Calculated properties

DFT-HSE06 predicts that a (10-10) slab of 4H-germanium (H-terminated 6.9 Å slab) has an EA of 3.16 eV.